With r2SCAN+rVV10, we obtain for the reaction Hf-O + HF → Hf-F + H-O of one molecule with one Hf-O bond in non-crystalline HfAl$_2$O$_5$ (one representative bond of length 2.23 Å between the attacked Hf (bound to 5 O) and the departing O (bound to 1 Al and 2 Hf, at 100° and 140° to the bond)) (remark: a learned potential made the glass) a theoretical gap of the cell at Γ (before the molecule comes) of 4.63 eV.

Calculations on the isolated neutral Zr–Lu diatomic system (lowest-energy electronic solution found, vs. two non-interacting atoms) with scalar-relativistic LDA (remark: not checked against measurements) yield an interaction energy (2.4 Å apart) of -2.689 eV.

Calculations on an N atom (bonded to 2 C and Si; one of 4 alike) of gaseous tetrakis(dimethylamino)silane (Si(NMe2)4) (isolated molecule) with r2SCAN+rVV10 yield a bond length N-C of 1.45 Å and a bond length N-Si of 1.72 Å.

With r2SCAN+rVV10, we obtain for the reaction OH(surface) + HF(g) → F(surface) + H2O(g) on β-Si$_3$N$_4$(0001) terminated by 6.0 OH and 6.0 NH per nm², after substitution of 6.0 OH per nm² by F (periodic surface cell, 1.50 nm² in area) (remark: not checked against measurements; the starting surface has a lower form) a mean reaction energy (from zero up to this coverage) of -0.39 eV and a mean reaction energy (from 4.0 per nm² up to this coverage) of -0.37 eV.

Calculations on the gas-phase ion-pair formation e⁻ + ZrCpCl3 → ZrCpCl2⁺ + Cl⁻ + e⁻ with B2GP-PLYP-D3(BJ)//ωB97X-D3(BJ) (remark: not checked against measurements) yield a thermochemical threshold energy at 0 K of 8.14 eV.

Calculations on the reaction Ru(PhEt)(chd)* + O* → Ru(PhEt)* + cyclo[CH(O)CH2CH2CHCHCH]* on Ru(0001) (PhEt: ethylbenzene, chd: 1,3-cyclohexadiene) with rev-vdW-DF2 (remark: this method missed its lab check; the path may rise further; only an estimate, as no saddle converged) yield an activation barrier from the separately adsorbed reactants of 1.12 eV.

Calculations on the reaction Cl* + PH2(tBu) → PH(tBu)* + HCl (PH2(tBu) = (tert-butyl)phosphine) on Si(100)-(2×1), with one Cl on each dimer atom (1.18 nm² cell, gas at 10 Pa) with transition-state theory on rev-vdW-DF2//r2SCAN+rVV10 (remark: this method missed its lab check on sticking probabilities; a higher saddle may lie on the way; the saddle may be that of another motion) yield a Arrhenius activation energy of the reaction from the adsorbed state (250 °C) of 1.04 eV, a log10 of the rate constant of the reaction from the adsorbed state in s⁻¹ (250 °C) of 0.3, a log10 of the reverse rate constant in s⁻¹ (250 °C) of 6.2 and a log10 of the reaction probability per collision (250 °C) of -14.1.

With DFT (r2SCAN), we obtain for ruthenium vacancy in amorphous Ru$_{50}$Ti$_{50}$ (average over sites) (remark: not checked against measurements; a learned potential made the glass; sites were chosen for an easy hop of the host's atom) a barrier for a neighbouring Ru atom to hop in of 0.73 eV.

With DFT (r2SCAN), we obtain for $\mathrm{O_{i}}$ in W in Im$\bar{3}$m, No. 229 (lowest-energy site, O coordinated by 4 W) a shortest O-W distance of 1.95 Å and a distance of O from the nearest ideal W site of 1.74 Å.

With LDA on r2SCAN+rVV10 geometries, we obtain for Li on the Al site at the 180° domain boundary on the (10$\bar{1}$0) plane in wurtzite AlN (zigzag inversion domain wall IDB*, defect charge -2, one defect in every 93 Å² of wall plane, wall held planar throughout its motion) (remark: not checked against measurements; the path didn't fully converge; uncorrected for its images' field, which can attract the wall) a barrier for the wall to step through the defect (easier direction) of 2.218 eV, a barrier for the wall to step through the defect (harder direction) of 2.665 eV, a highest overall climb for the wall to pass the defect (easier direction) of 3.257 eV and a highest overall climb for the wall to pass the defect (harder direction) of 3.325 eV.

With transition-state theory on optB88-vdW//r2SCAN+rVV10, we obtain for the reaction [C4H10O3P]* + Mo(PhEt)2 → [C4H10O3P]Mo(PhEt)* + PhEt (Mo(PhEt)2 = bis(ethylbenzene)molybdenum) at a full inhibitor layer of butylphosphonic acid (bound by BuPO3H2 → PC4H10O3* + ½ H2; 5.6 per nm²) on clean (100)-oriented TiN surface (1.78 nm² slab cell, gas phase at 10 Pa) (remark: not checked against measurements; from a constrained structure, not a true saddle; with estimated vibrations) a log10 of the rate constant of the reaction from the adsorbed state in s⁻¹ (250 °C) of -70.2.

With transition-state theory on rev-vdW-DF2//r2SCAN+rVV10, we obtain for the reaction O-H* + Hf(MeCp)2Me(OMe) → O-Hf(MeCp)2Me* + MeOH (Hf(MeCp)2Me(OMe) = methoxo(methyl)bis(methylcyclopentadienyl)hafnium) on a-SiO$_2$ with a surface OH coverage of 4.1 per nm² (1.45 nm² slab cell, gas phase at 10 Pa) (remark: this method missed its lab check on sticking probabilities; one patch of a glass that a learned potential made; the reference surface relaxed to a lower form; the slab has a lower form) a log10 of the net rate per site in s⁻¹, ignoring competing reactions (150 °C) of 2.0, a log10 of the net rate per site in s⁻¹, ignoring competing reactions (250 °C) of 1.1, a log10 of the net rate per site in s⁻¹, ignoring competing reactions (350 °C) of 0.2 and a log10 of the net rate per site in s⁻¹, ignoring competing reactions (450 °C) of -0.5.

With rev-vdW-DF2, we obtain for N in place of one Si atom in the top plane of the Si/Ti-terminated C54-TiSi2(131) surface (unit cell with a < b < c, N leaves the site during geometry optimization) (remark: metastable, as a structure with a displaced host atom lies lower) a height of N above the clean surface's top atoms of 0.78 Å, a displacement of N from the lattice site of 1.79 Å, a distance from N to the nearest Ti of 1.82 Å, a Bader charge of N of -1.18 e and a largest displacement of a host atom of 0.20 Å.

Calculations on $\mathrm{Ti_{Au}}$ in Au with DFT-PBEsol (remark: this method missed its lab check) yield a change in formation energy at a hydrostatic volume change of -1.5% of -23 meV, a change in formation energy at a hydrostatic volume change of +1.5% of 21 meV, a change in formation energy at -2% biaxial strain in the (111) plane of -83 meV, a change in formation energy at +2% biaxial strain in the (111) plane of -33 meV, a change in formation energy at -1% strain under uniaxial stress along [100] of -6 meV and a change in formation energy at +1% strain under uniaxial stress along [100] of -4 meV.

With RPBE//r2SCAN+rVV10, we obtain for the etch step *CuI + *I → CuI2(g) (the Cu is an adatom, and takes I from the terrace) on Cu(100) with 3.9 I per nm² on its terrace (1.01 nm² cell) (remark: not checked against measurements) an activation barrier of 0.00 eV and a reverse barrier (from the adsorbed products) of 0.04 eV.

Calculations on dissociative ionization of gaseous Ru(C$_2$H$_4$)(CO) to Ru(CO)⁺ + C$_2$H$_4$ + 2e⁻ by electron impact with PBE0-D3(BJ)//ωB97X-D3(BJ) (remark: not checked against measurements; a ground state's spin is unsure) yield a thermochemical threshold energy at 0 K of 9.07 eV.